Computed values

Calculations on gaseous AlMe2(vinyl)⁺ (doublet, cation of: dimethyl(vinyl)aluminium) with ωB97X-D3(BJ) yield a highest spin population of a single coordinated methyl group from Hirshfeld analysis of 0.06 and a Hirshfeld spin population of the vinyl group of 0.85. Calculations on gaseous GaMe2(OAc)⁺ (doublet, cation of: (acetato)dimethylgallium) with ωB97X-D3(BJ) yield a highest spin population of a single coordinated methyl group from Hirshfeld analysis of 0.71 and a Hirshfeld spin population on the acetato ligand of 0.03. Calculations on gaseous GeMe3Cl⁺ (doublet, cation of: chlorotrimethylgermane) with ωB97X-D3(BJ) yield a highest spin population of a single coordinated methyl group from Hirshfeld analysis of 0.66 and a Hirshfeld atomic spin population of chlorine of 0.08. Calculations on gaseous SnMe3(CH2Ph)⁺ (doublet, cation of: (benzyl)trimethyltin) with ωB97X-D3(BJ) yield a highest spin population of a single coordinated methyl group from Hirshfeld analysis of 0.04 and a Hirshfeld spin population on the benzyl ligand of 0.84. With ωB97X-D3(BJ), we obtain for gaseous SnMe3(NCO)⁻ (doublet, anion of: (isocyanato)trimethyltin) a highest spin population of a single coordinated methyl group from Hirshfeld analysis of 0.20 and a Hirshfeld spin population on the isocyanato ligand of 0.15. Calculations on gaseous ZnMe2(OMe2)⁺ (doublet, cation of: (dimethyl ether)dimethylzinc) with ωB97X-D3(BJ) yield a highest spin population of a single coordinated methyl group from Hirshfeld analysis of 0.62 and a Hirshfeld spin population on the dimethyl ether ligand of 0.01. Calculations on gaseous GaMe3(C2H4)⁺ (doublet, cation of: (ethylene)trimethylgallium) with ωB97X-D3(BJ) yield a highest spin population of a single coordinated methyl group from Hirshfeld analysis of 0.75 and a Hirshfeld spin population on the ethylene ligand of 0.01.